Calculated properties

AgOTf [R3̄] by r2SCAN+rVV10 => number of 2p electrons per oxygen atom in filled states 4.8, DOS-weighted average of E − E_VBM over occupied O 2p states -4.02 eV, number of 2p electrons per fluorine atom in filled states 5.1, DOS-weighted average of E − E_VBM over occupied F 2p states -5.99 eV
KBaAs [P6₃/mmc] by r2SCAN+rVV10 => number of 3p electrons per potassium atom in filled states 6.0, DOS-weighted average of E − E_VBM over occupied K 3p states -15.66 eV, number of 5p electrons per barium atom in filled states 6.0, DOS-weighted average of E − E_VBM over occupied Ba 5p states -13.59 eV, number of 4s electrons per arsenic atom in filled states 1.8, DOS-weighted average of E − E_VBM over occupied As 4s states -9.22 eV